Formula & Space group & System & Theory & Static permittivity, as AMSET was given it & Polar phonon's effective energy [meV] \\
\hline
Mg$_{2}$GeS$_{4}$ & Pnma & - & phonons at Γ and the response to a field (r2SCAN+rVV10) & 9.1 & 45 \\
TiGeO$_{3}$ & R$\bar{3}$ & - & phonons at Γ and the response to a field (r2SCAN+U+rVV10) & 25.2 & 78 \\
Ba$_{5}$Ce$_{4}$ZrO$_{15}$ & C2/m & - & phonons at Γ and the response to a field (r2SCAN) & 33.5 & 57 \\
Mg$_{3}$BN$_{3}$ & P6$_{3}$cm & temperature: 900, bands: hse06, carriers: holes, doping: 19 & phonons at Γ and the response to a field (r2SCAN) & 8.4 & 67 \\